According to LDA, tetragonal AlIn2PSb2 [No. 119] has a computed minimum direct band gap of 0.276 eV. At the PBEsol level, monoclinic CdMg4O6Zn [No. 6] (remark: doubtful) shows a m_h* (harmonic average over directions) of 1.737 m_e. According to EAM (force field), monoclinic Mo5Ta [No. 10] (uniaxially strained by +2% along [100]) has a strain energy per atom of 5.831 meV per atom and a σ_uniaxial (tensile > 0) of 5.886 GPa. At the PBEsol level, trigonal Os3Ti2Zr [No. 164] shows a polycrystalline longitudinal sound velocity of 5.499 km/s, a transverse elastic wave velocity in the polycrystal of 2.994 km/s and an elastic Debye temperature θ_D of 400.4 K. At the EAM (force field) level, WPd2Ag [P4/mmm] (+1.5% biaxial strain in the (001) plane) (remark: without LO-TO splitting) shows a top zone-centre optical mode of 188 cm^-1. According to r2SCAN, rhombohedral O3ZnZr [No. 161] has a static k value of 31.2. At the PBEsol level, MgSiPAs [I212121] shows a transverse elastic wave velocity in the polycrystal of 3.129 km/s and an elastic Debye temperature θ_D of 372.2 K. At the HSE06+D3(BJ) level, monoclinic As2Se3 [No. 12] (uniaxially strained by -1.5% along [010]) shows a computed minimum direct band gap of 1.084 eV. Experiment gives unstrained As2Se3 (phase not stated) a smallest direct gap of 2.2 eV (single crystal, optical absorption and photoconduction). According to SevenNet-0 (machine-learned potential), Al3GaS4Se2 [Cm] has an incompressibility of 26 GPa. According to PBEsol, hexagonal Al2O3 [No. 194] has a computed E_g of 4.25 eV. Experimentally, Al2O3 (α, R-3c) has a band gap of 8.8 eV (direct). At the PBEsol level, tetragonal PdZr8 [No. 139] shows a near-Fermi-level density of states (DOS, window half-width ≈ 0.2 eV) of 1.392 states/eV per atom, a polycrystalline shear modulus in the Voigt-Reuss-Hill approximation of 24.30 GPa, an E_VRH of 67.71 GPa, a C11 of 125.5 GPa, a C12 of 88.77 GPa and a C13 of 99.15 GPa. At the BEEF-vdW level, monoclinic Nb2O12Sc5 [No. 12] shows an average volume per atom of 12.0 Å³ per atom. At the HISS level, monoclinic Ba2BrN2 [No. 15] ([100] axis strained by -2.4%, remaining dimensions unchanged) shows a computed E_g of 0.00 eV. According to PBEsol, hexagonal Ag3Ru [No. 187] (with the lattice vectors of RuRh3) has a mean nearest-neighbour distance of 2.649 angstrom and an average distance from the Ag site to its 12 nearest neighbors of 2.674 angstrom. According to PBEsol, delta-AuSn [P63/mmc] (-0.5% uniaxial strain along [0001]) (remark: without LO-TO splitting) has a top zone-centre optical mode of 168 cm^-1. According to r2SCAN+SOC, orthorhombic Cu2GeTe3 [No. 44] (remark: doubtful: it includes the strain energy of another functional's geometry) has a ΔH_f of -0.11 eV atom⁻¹. Experimentally, Cu2GeTe3 (phase not stated) has a formation enthalpy of -92 kJ/mol (298 K, EMF).